compound & space group & method & result \\
\hline
O6 Sc1 Sr2 Zr1 & P2_1/c & r2SCAN meta-GGA & mean atoms-in-molecules (AIM) charge on Sr 1.62 e; mean atoms-in-molecules (AIM) charge on Sc 2.10 e; mean atoms-in-molecules (AIM) charge on Zr 2.63 e; mean atoms-in-molecules (AIM) charge on O -1.33 e \\
TaFeCoAl & F-43m & r2SCAN meta-GGA & mean atoms-in-molecules (AIM) charge on Ta 0.95 e; mean atoms-in-molecules (AIM) charge on Fe -1.28 e; mean atoms-in-molecules (AIM) charge on Co -1.32 e; mean atoms-in-molecules (AIM) charge on Al 1.65 e \\
BaMg3Ir & Pm-3m & r2SCAN meta-GGA & mean atoms-in-molecules (AIM) charge on Ba 1.09 e; mean atoms-in-molecules (AIM) charge on Mg 1.24 e; mean atoms-in-molecules (AIM) charge on Ir -4.82 e \\
Cl6 K1 Sc1 Sr1 & P-31c & r²SCAN+rVV10 & mean atoms-in-molecules (AIM) charge on K 0.87 e; mean atoms-in-molecules (AIM) charge on Sr 1.64 e; mean atoms-in-molecules (AIM) charge on Sc 2.03 e; mean atoms-in-molecules (AIM) charge on Cl -0.76 e \\
Tl2FeSbF6 & P21/m & r²SCAN+U+rVV10 & mean atoms-in-molecules (AIM) charge on Tl 0.84 e; mean atoms-in-molecules (AIM) charge on Fe 1.60 e; mean atoms-in-molecules (AIM) charge on Sb 1.56 e; mean atoms-in-molecules (AIM) charge on F -0.81 e \\
Al2 Ba1 Se4 & I4/m & r²SCAN+rVV10 & mean atoms-in-molecules (AIM) charge on Ba 1.57 e; mean atoms-in-molecules (AIM) charge on Al 2.23 e; mean atoms-in-molecules (AIM) charge on Se -1.51 e \\
Zr6Pd5Cu & P-1 & r2SCAN meta-GGA & mean atoms-in-molecules (AIM) charge on Zr 1.43 e; mean atoms-in-molecules (AIM) charge on Pd -1.51 e; mean atoms-in-molecules (AIM) charge on Cu -1.00 e \\
K2B12F12 & C2/c & r2SCAN meta-GGA & mean atoms-in-molecules (AIM) charge on K 0.94 e; mean atoms-in-molecules (AIM) charge on B 0.69 e; mean atoms-in-molecules (AIM) charge on F -0.85 e \\
KSc3Cr2O8(OH)6 & R-3m & r2SCAN meta-GGA & mean atoms-in-molecules (AIM) charge on K 0.89 e; mean atoms-in-molecules (AIM) charge on Sc 2.18 e; mean atoms-in-molecules (AIM) charge on Cr 2.21 e; mean atoms-in-molecules (AIM) charge on O -1.11 e; mean atoms-in-molecules (AIM) charge on H 0.61 e \\
ScPd6Ge & Amm2 & r2SCAN meta-GGA & mean atoms-in-molecules (AIM) charge on Sc 1.64 e; mean atoms-in-molecules (AIM) charge on Pd -0.33 e; mean atoms-in-molecules (AIM) charge on Ge 0.36 e \\
Ru1 S8 Ti4 & C2/m & r2SCAN meta-GGA & mean atoms-in-molecules (AIM) charge on Ti 1.77 e; mean atoms-in-molecules (AIM) charge on Ru 0.69 e; mean atoms-in-molecules (AIM) charge on S -0.97 e \\
Zr2Si & I4/mcm & r2SCAN meta-GGA & mean atoms-in-molecules (AIM) charge on Zr 0.83 e; mean atoms-in-molecules (AIM) charge on Si -1.66 e \\
Zr8Ni21 & P-1 & r2SCAN meta-GGA & mean atoms-in-molecules (AIM) charge on Zr 1.58 e; mean atoms-in-molecules (AIM) charge on Ni -0.60 e \\
Ag3 Hf1 Te4 Tl1 & P-43m & r²SCAN+rVV10 & mean atoms-in-molecules (AIM) charge on Tl 0.51 e; mean atoms-in-molecules (AIM) charge on Ag 0.13 e; mean atoms-in-molecules (AIM) charge on Hf 1.70 e; mean atoms-in-molecules (AIM) charge on Te -0.65 e \\
C1 Cl1 Gd1 N2 & P2_1/m & r2SCAN meta-GGA & mean atoms-in-molecules (AIM) charge on Gd 2.17 e; mean atoms-in-molecules (AIM) charge on C 1.80 e; mean atoms-in-molecules (AIM) charge on N -1.61 e; mean atoms-in-molecules (AIM) charge on Cl -0.74 e \\
CeMg2Ni9 & R-3m & r2SCAN meta-GGA & mean atoms-in-molecules (AIM) charge on Ce 1.43 e; mean atoms-in-molecules (AIM) charge on Mg 1.59 e; mean atoms-in-molecules (AIM) charge on Ni -0.51 e \\
Ag3 Br7 Ce1 & Cm & r²SCAN+rVV10 & mean atoms-in-molecules (AIM) charge on Ag 0.54 e; mean atoms-in-molecules (AIM) charge on Ce 2.04 e; mean atoms-in-molecules (AIM) charge on Br -0.52 e \\
Cr1 O4 Pa1 & Pbcn & r²SCAN+U & mean atoms-in-molecules (AIM) charge on Cr 1.89 e; mean atoms-in-molecules (AIM) charge on Pa 3.04 e; mean atoms-in-molecules (AIM) charge on O -1.23 e \\
Cs1 Np1 Pt1 S3 & Cmcm & r²SCAN+rVV10 & mean atoms-in-molecules (AIM) charge on Cs 0.81 e; mean atoms-in-molecules (AIM) charge on Pt -0.10 e; mean atoms-in-molecules (AIM) charge on Np 1.92 e; mean atoms-in-molecules (AIM) charge on S -0.88 e \\
La3 Pu1 Rb4 Se8 & R-3m & r²SCAN+rVV10 & mean atoms-in-molecules (AIM) charge on Rb 0.79 e; mean atoms-in-molecules (AIM) charge on La 1.86 e; mean atoms-in-molecules (AIM) charge on Pu 1.76 e; mean atoms-in-molecules (AIM) charge on Se -1.31 e \\
Au9 Mg2 & C2/m & r2SCAN meta-GGA & mean atoms-in-molecules (AIM) charge on Mg 1.66 e; mean atoms-in-molecules (AIM) charge on Au -0.37 e \\
Al1 Au1 Se2 & Ibam & r²SCAN+rVV10 & mean atoms-in-molecules (AIM) charge on Au 0.02 e; mean atoms-in-molecules (AIM) charge on Al 2.22 e; mean atoms-in-molecules (AIM) charge on Se -1.12 e \\
B2 Ba1 O6 Ru1 & R-3 & r2SCAN meta-GGA & mean atoms-in-molecules (AIM) charge on Ba 1.69 e; mean atoms-in-molecules (AIM) charge on Ru 2.00 e; mean atoms-in-molecules (AIM) charge on B 2.41 e; mean atoms-in-molecules (AIM) charge on O -1.42 e \\
Au3 Ba2 Bi4 Cu1 & P-4m2 & r²SCAN+rVV10 & mean atoms-in-molecules (AIM) charge on Ba 1.33 e; mean atoms-in-molecules (AIM) charge on Cu -0.07 e; mean atoms-in-molecules (AIM) charge on Au -0.81 e; mean atoms-in-molecules (AIM) charge on Bi -0.04 e \\